DFT results

amorphous InGaZnO4 with 6.9 OH per nm², C atom (in C5HF6O2; bonded to O and 2 C; one of 2 alike) of reacted hexafluoroacetylacetone (enol) (split into C5HF6O2 (on Ga) and H (on O)), coverage 0.86 per nm² / r2SCAN ΔSCF on r2SCAN+rVV10 geometries (remark: not checked against measurements; one small patch, and a learned potential made the glass; the surface is metastable, as it has a lower form; other products may be lower) / initial-state part of the C 1s shift (relative to C bonded to O and 2 C in gaseous Hhfac, 1.23, 1.43 and 1.54 Å from its heavy neighbours): -0.34 eV
β-Si3N4 (P63/m), C on Si's site next to O on N's site, charge +1, on the N site with 3 Si at 1.73 Å, atom: C with 3 N at 1.38 to 1.40 Å, part of the defect / r2SCAN ΔSCF (remark: such values missed their lab check) / initial-state C 1s binding-energy shift with respect to the C_Si defect with charge 0: 0.15 eV
clean Ir(111), C atom (bonded to 3 H and N; one of 10 alike) of intact adsorbed Ta(NMe2)5, surface concentration Γ = 0.98 nm⁻² / r2SCAN ΔSCF on r2SCAN+rVV10 geometries (remark: not checked against measurements; partly dissociated, with a bond stretched by over 18%) / initial-state part of the C 1s shift (relative to C bonded to 3 H and N in gaseous Ta(NMe2)5, after adding the adsorbate-free surface's work function): 2.06 eV
low quartz (SiO2), C-H pair (C(Si)–H(i)), charge +1, atom: C with 3 O at 1.28 to 1.29 Å, part of the defect / r2SCAN ΔSCF (remark: such values missed their lab check) / initial-state C 1s binding-energy shift with respect to the C_Si defect with charge 0: 1.23 eV
hydroxylated (-111) surface of monoclinic HfO2 with 2.3 terminal and 2.3 bridging OH groups per nm², C atom (bonded to O, and to Hf of the surface) of intact adsorbed CO, surface concentration Γ = 0.76 nm⁻² / r2SCAN ΔSCF on r2SCAN+rVV10 geometries (remark: not checked against measurements) / C 1s XPS shift due to initial-state effects, relative to O-bound C in CO vapor: 0.79 eV
pristine p(2×2)-reconstructed Si(100) with buckled dimers, C atom (in C5H7O; bonded to 2 C, and to Si of the surface) of reacted acetylacetone (enol) (split into C5H7O (on Si) and OH (on Si)), surface concentration Γ = 0.85 nm⁻² / r2SCAN ΔSCF on r2SCAN+rVV10 geometries (remark: not checked against measurements; other products may be lower) / initial-state part of the C 1s shift (relative to C bonded to O and 2 C in gaseous Hacac, 1.31, 1.38 and 1.49 Å from its heavy neighbours): -0.07 eV
pristine p(2×2)-reconstructed Ge(100) with buckled dimers, C atom (bonded to H and 2 C; one of 3 alike) of intact adsorbed pyridine, surface concentration Γ = 0.78 nm⁻² / r2SCAN ΔSCF on r2SCAN+rVV10 geometries (remark: not checked against measurements) / initial-state part of the C 1s shift (relative to C bonded to H and 2 C in gaseous pyridine, 1.39 and 1.39 Å from its heavy neighbours): 1.69 eV
bare TiN(100) surface, C atom (bonded to 3 H and O) of intact adsorbed SiMe3(OMe), surface concentration Γ = 0.86 nm⁻² / r2SCAN ΔSCF on r2SCAN+rVV10 geometries (remark: not checked against measurements) / initial-state part of the C 1s shift (relative to C bonded to 3 H and O in gaseous SiMe3(OMe), after adding the adsorbate-free surface's work function): 0.71 eV
diamond (C), substitutional As dopant (As(C)), charge +1, atom: C with 3 C at 1.52 Å and 1 As at 1.77 Å, 1.8 Å from the defect / r2SCAN ΔSCF (remark: such values missed their lab check) / C 1s BE shift due to initial-state effects, relative to the perfect lattice: 0.85 eV
clean Ru(0001), C atom (in C8H8O2Ru; bonded to H, 2 C and Ru; one of 4 alike) of reacted tricarbonyl(1,3-cyclohexadiene)ruthenium (split into C8H8O2Ru (on Ru) and CO (on Ru)), surface concentration Γ = 0.99 nm⁻² / r2SCAN ΔSCF on r2SCAN+rVV10 geometries (remark: not checked against measurements; other products may be lower) / initial-state part of the C 1s shift (relative to C bonded to H, 2 C and Ru in gaseous Ru(chd)(CO)3, 1.43, 1.51 and 2.22 Å from its heavy neighbours, after adding the adsorbate-free surface's work function): 0.87 eV
bare NiAl(110) surface, C atom (bonded to 3 H and N; one of 6 alike) of intact adsorbed SiH(NMe2)3, surface concentration Γ = 1.08 nm⁻² / r2SCAN ΔSCF on r2SCAN+rVV10 geometries (remark: not checked against measurements; at best metastable, as a reacted form is lower) / initial-state part of the C 1s shift (relative to C bonded to 3 H and N in gaseous SiH(NMe2)3, after adding the adsorbate-free surface's work function): 2.04 eV
clean Cu(111), C atom (in C6H16NSi; bonded to 3 H and C; one of 4 alike) of reacted SiH3(NiPr2) (split into C6H16NSi (on Cu) and H (on Cu)), surface concentration Γ = 1.14 nm⁻² / r2SCAN ΔSCF on r2SCAN+rVV10 geometries (remark: not checked against measurements; other products may be lower) / carbon 1s binding energy shift excluding final-state relaxation (measured from C with 3 H and one C as bonded neighbours in SiH3(NiPr2) vapour, aligned to the vacuum level by adding the adsorbate-free work function): 0.90 eV
Mo(110) slab with a p(2×1) array of O adatoms in threefold-coordinated hollows (½ monolayer), C atom (in C6H6, which has no bond to the surface; bonded to H and 2 C; one of 6 alike) of reacted Mo(C6H6)2 (split into C6H6Mo (on Mo and O) and C6H6 (with no bond to the surface)), surface concentration Γ = 0.89 nm⁻² / r2SCAN ΔSCF on r2SCAN+rVV10 geometries (remark: not checked against measurements; other products may be lower) / initial-state part of the C 1s shift (relative to C bonded to H, 2 C and Mo in gaseous Mo(C6H6)2, after adding the adsorbate-free surface's work function): 0.95 eV
clean Rh(111), C atom (bonded to H, 2 C and Zr; one of 5 alike) of intact adsorbed ZrCp(NMe2)3, surface concentration Γ = 1.01 nm⁻² / r2SCAN ΔSCF on r2SCAN+rVV10 geometries (remark: not checked against measurements) / initial-state part of the C 1s shift (relative to C bonded to H, 2 C and Zr in gaseous ZrCp(NMe2)3, after adding the adsorbate-free surface's work function): 1.87 eV
bare Pnma-NiSi(010) (shortest cell edge along b), C atom (bonded to 3 H and N; one of 6 alike) of intact adsorbed SiH(NMe2)3, surface concentration Γ = 0.89 nm⁻² / r2SCAN ΔSCF on r2SCAN+rVV10 geometries (remark: not checked against measurements; the thin slab distorts; the surface is metastable, as it has a lower form; at best metastable, as a reacted form is lower) / initial-state part of the C 1s shift (relative to C bonded to 3 H and N in gaseous SiH(NMe2)3, after adding the adsorbate-free surface's work function): 1.47 eV
4H-SiC (P6_3mc, no. 186), C-N pair (C(Si)–N(C)), 4H polytype, charge +1, on the Si site with 4 C at 1.88 to 1.89 Å and the C site with 4 Si at 1.88 to 1.90 Å, atom: C with 3 C at 1.53 Å, part of the defect / r2SCAN ΔSCF (remark: such values missed their lab check) / C 1s BE shift due to initial-state effects, relative to the pristine bulk value averaged over C sites: 4.41 eV